formula & space group & case & method & remark & result \\
\hline
reaction Hf(NH3)Cp2Cl* → Hf(NH3)Cp2* + Cl* on Hf/N-terminated HfN(100) & - & - & RPBE//rev-vdW-DF2 & this method puts whole depositions too far uphill & reaction energy (each species adsorbed separately) -0.07 eV \\
Ni(iPr-dad)2 adsorbed on Ni/Si-terminated NiSi(111) precovered with 2.6 H per nm² & - & 1.54 nm² cell, iPr-dad: 1,4-diisopropyl-1,4-diazabutadiene & RPBE//rev-vdW-DF2 & the same calculation in rev-vdW-DF2 missed its lab check on clean surfaces & adsorption energy (negative if bound) 0.55 eV \\
Si dangling-bond defect of the Si_2O≡Si type near the interface of HfO$_{2}$ on Si(001) & - & 0.6 Å into the Si from interface 2, the lower (001) face of Si against HfO2, total charge 0, reaction: Si-H → bare Si + H on a nearby anion & HISS & one path at one site in one model; the same calculation in HSE06 missed its lab check & forward barrier 1.76 eV; reverse barrier 0.25 eV; reaction energy (final less initial state) 1.51 eV \\
alpha-Al2O3 & R-3c & C on O's site next to interstitial Cu, charge -1, atom: Cu with 1 C at 1.89 Å, 5 O at 2.02 to 2.32 Å and 2 Al at 2.16 to 2.21 Å, part of the defect & r2SCAN ΔSCF & such values missed their lab check, which had only other elements & core-level Cu 2p binding-energy shift (relative to Cu on Al's site at charge -2) 1.57 eV; initial-state part of the Cu 2p shift (relative to Cu on Al's site at charge -2) 2.04 eV; final-state (screening) part of the Cu 2p shift (relative to Cu on Al's site at charge -2) -0.47 eV \\
low-density non-crystalline SiO$_{2}$ & - & reaction Si-O + HCl → Si-Cl + H-O of one molecule with one Si-O bond, for cleavage of one 1.62 Å bond selected for a low transition-state energy, where the attacked Si has 4 O neighbors and the departing O has 2 Si neighbors, with an Si–O–Si angle of 123° & PBE0-D3(BJ) on r2SCAN+rVV10 geometries & not checked against measurements; the glass is a bond-switching model & energy of the molecule beside the bond before it reacts (relative to the free gas and the empty glass) -0.36 eV \\
baddeleyite-type hafnium oxide & - & pair made of Hf-site Nb and Hf-site Sc, charge +1, spin 1/2, about C1 symmetry, nucleus: Nb with 7 O at 1.88 to 2.28 Å, part of the defect, 4.27 Å from the atom with the most spin & HSE06 & transition-metal guests' couplings missed their lab check & principal ⁹³Nb hyperfine value (smallest in size) -0.03 MHz; principal ⁹³Nb hyperfine value (middle in size) 0.26 MHz; principal ⁹³Nb hyperfine value (largest in size) 0.49 MHz; core-polarization part of the isotropic ⁹³Nb hyperfine coupling 0.04 MHz \\
Ir in place of one Si atom 0.6 Å below the Si-terminated hexagonal MoSi2(10-11) surface & - & - & BEEF-vdW on rescaled rev-vdW-DF2 geometries & the same calculation in rev-vdW-DF2 missed its lab check on pure metals & substitution energy (Ir taken from solid Ir, Si returned to solid Si) 0.89 eV; segregation energy (from the like site 4.5 Å deep, negative if this site is favored) -0.92 eV \\
fivefold site on the (100) surface of ScF$_{3}$ & - & ligand transfer F* + Zn(CH3)2 → CH3* + ZnF(CH3), which hands CH3 to a top Sc atom (originally bonded to 5 F), in-plane supercell area: 1.62 nm2 & HSE06-D3(BJ)//r2SCAN+rVV10 & not checked against measurements; the product has a lower form & reaction energy (from the separated reactants to the separated products) 2.09 eV \\
NbSi$_{2}$ (niobium disilicide) & P6$_{2}$22 & vacancy-mediated Co diffusion, on the Si sublattice, in a pair with one Si vacancy & optB86b-vdW on r2SCAN geometries & the same calculation in r2SCAN missed its lab check & activation energy of diffusion at a fixed vacancy concentration 0.50 eV \\
amorphous 2:1:3 indium-gallium-zinc oxide & - & O atom (bonded to 1 In, 1 Ga and 2 Zn; 3.90 Å from the defect) at interstitial H (charge +1; as a hydroxyl; nearest metals In at 2.5 Å, In at 2.6 Å, Ga at 2.6 Å, Zn at 2.7 Å and In at 2.7 Å) & r²SCAN & not checked against measurements; a learned potential made the glass; without the cell's charged background, about 0.2 eV higher per unit of positive charge; with the core hole its sign may differ & initial-state O 1s binding-energy shift (relative to its element's mean in the defect-free film) 0.41 eV; initial-state O 1s binding-energy shift (relative to the same atom without the defect) 0.20 eV \\
HF-mediated Cd–Te bond scission in the CdTe model cluster Cd(OH)(H$_{2}$O)$_{2}$-TeH in water & - & extra explicit waters: 3, etchant: 1 M, path: new group binds to the metal first & LC-ωPBE-D3(BJ)/SMD//B3LYP-D4 & this method missed its lab check; a structure keeps a stray imaginary mode; includes the metal's uptake of water; the metal may hold too few waters & Gibbs energy of the reactant complex relative to the separated reactants (25 °C) -38.2 kJ/mol; Gibbs energy of the first transition state relative to the separated reactants (Cd-F forms, 25 °C) -21.7 kJ/mol; Gibbs energy of the intermediate relative to the separated reactants (with the bond whole and a new group other than water on the metal, 25 °C) -39.7 kJ/mol; Gibbs energy of the second transition state relative to the separated reactants (Cd-O forms and Cd-Te breaks, 25 °C) 27.8 kJ/mol; Gibbs energy of the product complex relative to the separated reactants (25 °C) 10.2 kJ/mol \\
C (carbon) & Fd$\bar{3}$m & pair made of a Be substitutional and a Sn substitutional, charge -1, spin 1/2, about C3v symmetry, nucleus: C with 3 C at 1.52 Å, 1 Be at 1.62 Å and 1 Sn at 2.46 Å, 1.62 Å from the atom with the most spin, mean of 3 alike & HSE06 & - & isotropic ¹³C hyperfine coupling a 7.04 MHz; axial ¹³C hyperfine coupling b (A∥ = a + 2b) 6.85 MHz; net spin on the atom (in its Voronoi cell) 0.059 electrons; net s spin on the atom (in its PAW sphere) 0.002 electrons; net p spin on the atom (in its PAW sphere) 0.031 electrons \\
a 5-atom Al cluster on bare C54-TiSi2(001) & - & unreacted with the surface & r2SCAN+rVV10 & this method missed its lab check; the thin slab distorts; the surface is metastable, as it has a lower form & energy of the heaped or upright form less the flat-lying form 1.37 eV \\
Rh(CH$_{2}$CHCH$_{2}$)(CO)$_{2}$ adsorbed on Rh(111) already carrying 6.0 NH adsorbates per square nanometre & - & periodic surface cell of 1.01 square nanometres & rev-vdW-DF2 & the layer rearranges into a higher form than its reference, and a lower one may exist & shortest bond from adsorbate Rh to surface Rh 2.62 Å; shortest bond from adsorbate C to surface Rh 1.94 Å; longest Rh-C bond length within the adsorbate 2.19 Å; longest C-C bond length within the adsorbate 1.42 Å; C-O bond length within the adsorbate 1.19 Å \\
single HfSe$_{2}$ sheet on a polar monolayer Ga$_{2}$Se$_{3}$ substrate of the α-In$_{2}$Se$_{3}$ structure type & - & 1×1 on 1×1 cells, the polar layer strained to fit & r2SCAN+rVV10 & not checked against measurements & magnitude of the electrostatic potential step across a lone α-In2Se3-type Ga2Se3 layer on this lattice 1.305 V \\
zinc-blende ZnS & - & S on the Zn site, total spin moment of 1 μB in the +1 charge state and 0 μB in the 0 charge state & DD-r2SCAN & the carrier changes its orbital on the way; such barriers missed their lab check, and real ones can be far lower & Marcus capture barrier (hole capture at charge 0) 0.05 eV \\